DFT results

With HSE06 on r2SCAN geometries, we obtain for an O atom (bonded to 3 In; 2.86 Å from the defect) at an O vacancy (charge +2; the missing O was bonded to 2 In and 1 Ga; nearest metals Ga at 2.0 Å, In at 2.2 Å, In at 2.6 Å, In at 3.0 Å and Ga at 3.4 Å) in amorphous In-Ga oxide (In:Ga = 2:1) (remark: such values missed their lab check; a learned potential made the glass) a ¹⁷O QCC (C_Q) of 4.00 MHz. Calculations on an O atom (bonded to 2 Ga and 2 Zn; 3.97 Å from the defect) at an O vacancy holding two H (charge 0; as two H on metals; the missing O was bonded to 1 In, 1 Ga and 1 Zn; nearest metals Zn at 1.8 Å, Ga at 2.1 Å, In at 2.6 Å, Ga at 3.1 Å and Ga at 3.2 Å) in In-Ga-Zn oxide (amorphous, 1:2:1 metal atomic ratio) with LAK on r2SCAN geometries (remark: such values missed their lab check; a learned potential made the glass) yield a ¹⁷O QCC (C_Q) of 3.71 MHz. Calculations on an O atom (bonded to 3 Ga at 1.85 to 2.08 Å) in amorphous Ga-Zn oxide (Ga:Zn = 2:1) (defect-free, quenched sample 3) with LAK on r2SCAN geometries (remark: such values missed their lab check; a learned potential made the glass) yield a ¹⁷O QCC (C_Q) of 5.46 MHz. With r²SCAN, we obtain for an O atom (bonded to 1 In, 1 Ga and 1 Zn; 3.12 Å from the defect) at an O vacancy holding one H (charge +1; as H on metal; the missing O was bonded to 1 In, 1 Ga and 2 Zn; nearest metals Ga at 1.8 Å, Zn at 2.0 Å, In at 2.5 Å, Zn at 2.6 Å and Ga at 3.2 Å) in In-Ga-Zn oxide (amorphous, 1:1:4 metal atomic ratio) (remark: such values missed their lab check; a learned potential made the glass) a ¹⁷O QCC (C_Q) of 4.65 MHz and an EFG tensor asymmetry of 0.51. With LAK on r2SCAN geometries, we obtain for an O atom (bonded to 3 In and 1 Ga; 3.48 Å from the defect) at interstitial H (charge -1; as H on metal; nearest metals In at 1.8 Å, In at 1.9 Å, In at 2.9 Å, In at 3.2 Å and In at 3.3 Å) in amorphous oxide of In and Ga in the atomic ratio 3:1 (remark: such values missed their lab check; a learned potential made the glass; usually not the lowest form at this charge) a ¹⁷O QCC (C_Q) of 1.49 MHz. Calculations on an O atom (bonded to 1 In and 2 Ga; 2.91 Å from the defect) at an O vacancy (charge +2; the missing O was bonded to 3 Ga; nearest metals Ga at 2.2 Å, Ga at 2.3 Å, Ga at 2.3 Å, Ga at 3.4 Å and In at 3.4 Å) in amorphous oxide of In and Ga in the atomic ratio 1:5 with LAK on r2SCAN geometries (remark: such values missed their lab check; a learned potential made the glass) yield a ¹⁷O QCC (C_Q) of 5.50 MHz. Calculations on an O atom (bonded to 3 Ga; 2.58 Å from the defect) at an O vacancy (charge +2; the missing O was bonded to 1 In and 2 Ga; nearest metals Ga at 2.0 Å, Ga at 2.3 Å, In at 2.5 Å, Ga at 2.9 Å and Ga at 3.1 Å) in amorphous oxide of In and Ga in the atomic ratio 1:2 with HSE06 on r2SCAN geometries (remark: such values missed their lab check; a learned potential made the glass) yield a ¹⁷O QCC (C_Q) of 6.07 MHz. With r2SCAN with semicore states, we obtain for an O atom (bonded to 2 Ga and 1 Zn at 1.83 to 2.03 Å) (the higher in coupling of 2 such) in amorphous oxide of Ga and Zn in the atomic ratio 1:2 (melt-quench model no. 6, without defects) (remark: such values missed their lab check; a learned potential made the glass) a ¹⁷O QCC (C_Q) of 5.98 MHz. With r²SCAN, we obtain for an O atom (bonded to 1 In and 3 Zn; 3.09 Å from the defect) at interstitial H (charge +1; as a hydroxyl; nearest metals Zn at 2.4 Å, Zn at 2.4 Å, Zn at 2.6 Å, In at 2.6 Å and In at 2.9 Å) in amorphous oxide of In and Zn in the atomic ratio 1:3 (remark: such values missed their lab check; a learned potential made the glass; the sign means little, as η is near 1) a ¹⁷O QCC (C_Q) of 1.54 MHz and an EFG tensor asymmetry of 0.93. With HSE06 on r2SCAN geometries, we obtain for an O atom (bonded to 2 In and 1 Zn; to 2 In and 2 Zn without the defect; 3.23 Å from the defect) at an O vacancy holding one H (charge +1; as H on metal; the missing O was bonded to 2 In and 2 Zn; nearest metals Zn at 1.5 Å, In at 2.2 Å, In at 2.3 Å, Zn at 2.3 Å and Zn at 3.4 Å) in In-Ga-Zn oxide (amorphous, 3:1:1 metal atomic ratio) (remark: such values missed their lab check; a learned potential made the glass; the sign means little, as η is near 1) a ¹⁷O QCC (C_Q) of -4.24 MHz. With LAK on r2SCAN geometries, we obtain for an O atom (bonded to 4 In at 2.16 to 2.21 Å) in amorphous oxide of In and Zn in the atomic ratio 1:2 (melt-quench model no. 3, without defects) (remark: such values missed their lab check; a learned potential made the glass; the sign means little, as η is near 1) a ¹⁷O QCC (C_Q) of 1.12 MHz. With LAK on r2SCAN geometries, we obtain for an O atom (bonded to 1 In and 3 Zn at 2.01 to 2.19 Å) in amorphous oxide of In and Zn in the atomic ratio 1:5 (melt-quench model no. 4, without defects) (remark: such values missed their lab check; a learned potential made the glass) a ¹⁷O QCC (C_Q) of -3.83 MHz. Calculations on an O atom (bonded to 1 In and 2 Ga; 3.44 Å from the defect) at interstitial H (charge -1; as H on metal; nearest metals Ga at 1.6 Å, Ga at 2.1 Å, In at 3.1 Å, Ga at 3.3 Å and Ga at 3.4 Å) in In-Ga-Zn oxide (amorphous, 1:4:1 metal atomic ratio) with r²SCAN (remark: such values missed their lab check; a learned potential made the glass; usually not the lowest form at this charge; includes a lasting rearrangement of the glass) yield a ¹⁷O QCC (C_Q) of 5.08 MHz and an EFG tensor asymmetry of 0.53. With HSE06 on r2SCAN geometries, we obtain for an O atom (bonded to 1 In and 3 Zn; 2.54 Å from the defect) at an O vacancy holding two H (charge +2; as one H on metal and a hydroxyl; the missing O was bonded to 2 In and 2 Zn; nearest metals In at 2.1 Å, In at 2.1 Å, Zn at 2.2 Å, Zn at 2.5 Å and Ga at 3.4 Å) in InGaZnO₄ quenched into the amorphous state at 3 K ps⁻¹ (remark: such values missed their lab check; a learned potential made the glass) a ¹⁷O QCC (C_Q) of 2.92 MHz. Calculations on an O atom (bonded to 2 Ga and 1 Zn; 3.91 Å from the defect) at an O vacancy with one H 3.9 Å away (charge -1; as H on metal; the missing O was bonded to 1 Ga and 3 Zn; the metals nearest to the vacant site are Ga at 1.6 Å, Zn at 1.6 Å, Ga at 2.0 Å, Ga at 3.2 Å and Ga at 3.3 Å) in amorphous In-Ga-Zn oxide (In:Ga:Zn = 1:3:2) with r²SCAN (remark: such values missed their lab check; a learned potential made the glass; it may ionize in a larger cell; metals trap two of the electrons, and in HSE06 such forms are almost never as stable as charge +1) yield a ¹⁷O QCC (C_Q) of 5.95 MHz and an EFG tensor asymmetry of 0.81. Calculations on an O atom (bonded to 4 Zn; 3.08 Å from the defect) at an O vacancy holding one H (charge +1; as H on metal; the missing O was bonded to 5 Zn; nearest metals Zn at 2.1 Å, Zn at 2.1 Å, Zn at 2.4 Å, Zn at 2.4 Å and Zn at 2.8 Å) in amorphous Ga-Zn oxide (Ga:Zn = 1:5) with r²SCAN (remark: such values missed their lab check; a learned potential made the glass) yield a ¹⁷O QCC (C_Q) of -3.18 MHz and an EFG tensor asymmetry of 0.82.